{"formula": "orthorhombic perovskite sodium tantalum oxide", "sg": "#62", "case": "(010) surface, against: water", "xc": "G0W0 from r2SCAN, with the vacuum from r2SCAN", "ionisation energy by G0W0 [eV]": 7.01, "electron affinity by G0W0 [eV]": 2.39}